[DFT (PBEsol)] Ag3Y6Al2In (Immm): energy of formation = -0.40 eV per atom
[DFT (LDA)] tetragonal MnPd₈ (#139): density of states within about 0.2 eV of the Fermi level = 1.454 states/eV per atom, spin polarisation near the Fermi level = 14.39 %, largest spin moment on one atom = 3.920 μB
[DFT (LDA)] rhombohedral HfTiBS (#160): volume = 13.8 Å³ per atom
[DFT (LDA)] rhombohedral CsClF₆ (#148): energy of formation = -1.63 eV per atom
[DFT (r2SCAN)] orthorhombic Rh₂CdCu₃ (#65), on the lattice of Rh2CdZn3: calculated band gap = 0.00 eV
[vdW-DF3-opt2] BaBi5 (C2/m): density of states within about 0.4 eV of the Fermi level = 0.548 states/eV per atom
[DFT (r2SCAN)] Y2CSe (R-3m): highest zone-centre vibration of the computed cell = 448.5 cm⁻¹
[hybrid DFT (HSE06)] tetragonal Zn₄In₃HgAl₄ (#107) (remark: doubtful: it includes the strain energy of another functional's geometry): energy of formation = 0.06 eV per atom
[BLYP] orthorhombic Pt₄AgTi₄Cu (#25): density of states within about 0.4 eV of the Fermi level = 0.946 states/eV per atom
[GAM] Rb2AuF (R-3m): hole mass (harmonic mean over directions) = 1.631 m_e, shear modulus (Hill average) = 7.40 GPa, Young's modulus (Hill average) = 19.25 GPa, elastic constant C11 = 22.74 GPa, elastic constant C12 = 11.55 GPa
[r2SCAN+D3(BJ)] trigonal TaWNb₂S₈ (#156) (remark: without LO-TO splitting): top optical phonon = 420 cm⁻¹
[hybrid DFT (HSE06)] Heusler Co₂MnSb: energy of formation = -0.26 eV per atom
[DFT (r2SCAN)] tetragonal AgZn₂AlS₄ (#121): mean electron mass = 0.22 electron masses
[DFT (PBEsol)] Cs2Al2P2S (C2/m): transverse speed of sound in a polycrystal = 2.369 km/s, elastic Debye temperature = 259.9 K
[SevenNet-0 (machine-learned potential)] orthorhombic CaAs₂ (#63) (remark: doubtful: it relaxed to a cell whose proportions differ from the given one's by over 8%): energy relative to the P21/m structure = 29.21 meV/atom
[hybrid DFT (HSE06)] Sr2PdAg (P4/mmm): elastic Debye temperature = 181.2 K